Computed values

Q: What does HSE06+D3(BJ) give for C5H5NO3S (P21/c) (remark: without LO-TO splitting)?
A: The top optical phonon is 3274 cm-1.

Q: What does DFT (PBEsol) give for Ti5NbCo6 (Immm) (remark: without LO-TO splitting)?
A: The top optical phonon is 323 cm-1.

Task: estimate the SG4 result for Rb2AsGeH (P21/m) (remark: without LO-TO splitting).
Answer: top optical phonon 1554 cm-1

Task: estimate the PET-OMAD-S (machine-learned potential) result for PtPd4Cu3 (Pmmm) (remark: without LO-TO splitting).
Answer: top optical phonon 233 cm-1

Q: What does r2SCAN meta-GGA give for NaC9H7O7 (P-1) (-1.5% uniaxial strain along [001]) (remark: without LO-TO splitting)?
A: The top optical phonon is 3610 cm-1.

Q: What does GAM give for ordered In0.5Al0.5Ag3 (P4/mmm) (remark: without LO-TO splitting)?
A: The top optical phonon is 239 cm-1.

Q: What does PBEsol0 give for Al6MoO12 (R-3) (remark: without LO-TO splitting)?
A: The top optical phonon is 908 cm-1.

Q: What does MACE-MPA-0 (machine-learned potential) give for Sb3S3O (P63/m) (remark: without LO-TO splitting)?
A: The top optical phonon is 452 cm-1.

Task: estimate the SevenNet-0 (machine-learned potential) result for K2BaPtO4 (I-4m2) (remark: without LO-TO splitting).
Answer: top optical phonon 616 cm-1

Task: estimate the MACE-MPA-0 (machine-learned potential) result for In4BiAs2Sb (P-4m2) (remark: without LO-TO splitting).
Answer: top optical phonon 189 cm-1

Task: estimate the r2SCAN meta-GGA result for Pb2MgSTeSe (Cm) (remark: without LO-TO splitting).
Answer: top optical phonon 250 cm-1

Task: estimate the DFT (PBEsol) result for Mg4PtCu3 (P4/mmm) (remark: without LO-TO splitting).
Answer: top optical phonon 308 cm-1

Task: estimate the PET-OMat-S (machine-learned potential) result for TaNbCo3Ni3 (Amm2) (remark: without LO-TO splitting).
Answer: top optical phonon 276 cm-1

Q: What does MACE-MPA-0 (machine-learned potential) give for calcium gallium sulfide (CaGa2S4) (I422) (remark: without LO-TO splitting)?
A: The top optical phonon is 380 cm-1.

Q: What does r2SCAN meta-GGA give for VPt5 (P4/mmm) (remark: without LO-TO splitting)?
A: The top optical phonon is 287 cm-1.

Q: What does rVV10 give for C4H5N3Se5 (P-1) (remark: doubtful: the cell isn't fully relaxed; without LO-TO splitting)?
A: The top optical phonon is 3337 cm-1.